formula, space group, system, theory, remark, valence band maximum below the vacuum level [eV]
PtS2, Fd-3m, "(001) surface, 12.5 Å film", LDA, -, 5.76
MgCdTe2, Pmn21, "(110) surface, 11.9 Å film", HISS, -, 6.33
(100)-oriented tetragonal ordered Mg0.5Cd0.25Zn0.25Se surface, I-42m, 8.9 Å thick layer, HSE06, -, 6.51
(100)-oriented orthorhombic beryllium zinc selenide BeZnSe2 surface, Pmn2_1, 9.5 Å thick layer, r²SCAN, -, 6.12
(100)-oriented orthorhombic ordered In0.2Al0.8P0.8As0.2 surface, Imm2, 7.9 Å thick layer, HSEsol+SOC, -, 5.93
ordered Mg0.2Cd0.2Zn0.6Te, -, "(010)-oriented film, roughly 9 angstroms thick, using the ordered phase's crystallographic axes", r²SCAN, -, 5.59
InAlSe2, P-1, "(100) surface, 4.9 Å film", HISS, -, 5.68
(010)-oriented beta-UCdO4 surface, -, 10.6 Å thick layer, SOGGA, -, 6.59
Mg2GeO4, Fddd, "(001) surface, 13.5 Å film", HISS, -, 8.47
(11-20)-oriented rhombohedral Al2B2P3Sb surface, R3m, 3.7 Å thick layer, HLE17, -, 6.17
(001)-oriented monoclinic ordered PbS0.25Se0.5Te0.25 surface, C2/m, 7.1 Å thick layer, r²SCAN, doubtful: the cell's symmetry or starting geometry may have kept it from a lower structure, 5.31
Ba4SbTe2Br, I4/mmm, "(100) surface, 13.8 Å film", LDA, -, 3.58
(100)-oriented tetragonal AcZnAsO surface, P4/nmm, 6.2 Å thick layer, mTASK, -, 3.11
(10-10)-oriented trigonal cesium strontium manganese bromide Cs2SrMnBr6 surface, P-3m1, 20.0 Å thick layer, HSE06, -, 6.15
(110)-oriented cubic sodium calcium cobalt hydride NaCaCoH6 surface, F-43m, 4.9 Å thick layer, HSE06, -, 6.33
(11-20)-oriented hexagonal rubidium lutetium oxide RbLuO2 surface, P6_3/mmc, 5.1 Å thick layer, HSE06, -, 3.57
(100)-oriented tetragonal ordered Cd0.2Hg0.4Zn0.4Te surface, I-4m2, 8.9 Å thick layer, LDA, -, 5.18
(100)-oriented tetragonal magnesium zinc sulfide MgZn2S3 surface, I-4m2, 5.8 Å thick layer, AM05, -, 5.92
(110)-oriented full-Heusler Ba2AuSb surface, -, 5.7 Å thick layer, HISS, -, 3.11
NpO2F2, R-3m, "sheet, 2 layers", HSE12s, -, 10.67
(11-20)-oriented rhombohedral rubidium lithium bismuth chloride RbLi2BiCl6 surface, R-3, 6.6 Å thick layer, LDA, "doubtful: the cells may differ in a second way, such as a distortion that only some of them made, so their differences needn't come from the stated change", 7.25
(010)-oriented monoclinic Sr5N2S2 surface, C2/m, 7.3 Å thick layer, HISS, -, 3.53
(100)-oriented monoclinic Cd3Zn3S4Se2 surface, C2, 18.1 Å thick layer, HSE06, -, 6.50
(11-20)-oriented trigonal potassium manganese vanadium fluoride KMnVF6 surface, P312, 8.2 Å thick layer, GGA-PBEsol, -, 4.37